* gas-phase reaction e + AuBr → Au⁺ + Br + 2e: B2GP-PLYP-D3(BJ)//ωB97X-D3(BJ) (remark: not checked against measurements) Eth (thermochemical, 0 K) 11.79 eV
* ordered Ge0.25Si0.75 (P-4m2, #115), Al on the Si site, ordered alloy, Wyckoff position 2g with 2 Si and 2 Ge neighbors at an average distance of 2.38 Å: hybrid DFT (HSE06) (remark: may be too deep; this method missed its lab check) acceptor ionization energy (−/0) 0.20 eV, (−/0) level's depth below the conduction band minimum 0.73 eV
* 4-layer stack of BN in Ab Bc Ab Bc stacking, stacking written from the bottom layer up, anion sites capitalized, field-effect doping with two symmetric gates, 300 K electronic temperature, no relaxation upon doping: r2SCAN+rVV10 (remark: not checked against measurements) fraction of free carriers localised on layer 1 from the bottom at a hole concentration of 3×10¹³ cm⁻² 0.46, fraction of free carriers localised on layer 2 from the bottom at a hole concentration of 3×10¹³ cm⁻² 0.05, fraction of free carriers localised on layer 3 from the bottom at a hole concentration of 3×10¹³ cm⁻² 0.19, fraction of free carriers localised on layer 4 from the bottom at a hole concentration of 3×10¹³ cm⁻² 0.31, fraction of free carriers localised on layer 1 from the bottom at a hole concentration of 1×10¹³ cm⁻² 0.47, fraction of free carriers localised on layer 2 from the bottom at a hole concentration of 1×10¹³ cm⁻² 0.07
* the reaction cyclo[CH(SiCl2)CHCHCHCH]* → (Cp)* + SiCl2* on Sc/Si-terminated ScSi(010) (axes c < a < b): r2SCAN+rVV10//rev-vdW-DF2 (remark: not checked against measurements; the program warned about an electronic state) reaction energy E_rxn, non-interacting separate adsorbates -1.15 eV
* interstitial H near Si3N4-covered polar faces of Al0.25Ga0.75N, 1.2 Å into the Al0.25Ga0.75N from interface 1, the metal face, (0001), of Al0.25Ga0.75N against Si3N4, bonded to 1 N at charge +1, bonded to 2 Al + 1 Ga at charge -1, Fermi level at the VBM of Al0.25Ga0.75N, against H2 molecules: hybrid DFT (HSE06) (remark: one site in one model; its depth differs with its charge; not checked against measurements) defect formation energy E_f for q = -1 5.04 eV
* N2O adsorbed on amorphous HfO2 with 6.7 OH per nm², coverage 0.84 per nm², intact: ωB97M-V//r2SCAN+rVV10 (remark: not checked against measurements; one small patch, and a learned potential made the glass) binding energy to the surface (negative if bound) -0.48 eV
* antipolar orthorhombic (Pbca) HfO2 with In on 12.5% of the cation sites and Nb on 12.5% of the cation sites, stress-free, one quasi-random Hf24In4Nb4O64 cell: DFT (r2SCAN) (remark: not checked against measurements) relative energy with respect to the ferroelectric Pca2_1 phase -11.1 meV per formula unit
* SiGe (F-43m) at a substitutional N doping level of 2.2×10²⁰ cm⁻³ (Si-site dopant fraction x = 0.926%), ordered alloy, periodically repeated neutral dopants, lattice constants fixed at the undoped r2SCAN values, no SOC: DFT (r2SCAN) (remark: not checked against measurements) conduction band velocity normalized to the undoped band's at the level one electron per dopant would reach (corrected for the dopant array's band folding) 0.96, spectral weight retained by the unfolded CB at the energy that one electron per dopant would fill it to 96 %, N contribution to the conduction band at the energy reached by filling it with one electron per dopant 0.9 %, host CB weight on the substitution site before doping (at EF for one electron per dopant) 0.4 %